Calculated properties

Within r²SCAN, the V_C–F complex in TiC [Fm-3m] (nearest neighbors of F: 6 Ti) is found to have a lowest of the three local vibrational mode energies of F (host atoms fixed) of 37 meV, a F vibrational energy ħω (middle of three modes, frozen host lattice) of 37 meV and a highest F vibrational frequency ħω in the rigid-lattice approximation of 37 meV.
Within r²SCAN, the V_Ta–F complex in TaB2 [P6/mmm] (F coordination: 1 B, host B off-site) (remark: the real crystal is probably full of vacancies, unlike this ideal one) is found to have a lowest of the three local vibrational mode energies of F (host atoms fixed) of 49 meV, a F vibrational energy ħω (middle of three modes, frozen host lattice) of 53 meV and a highest F vibrational frequency ħω in the rigid-lattice approximation of 90 meV.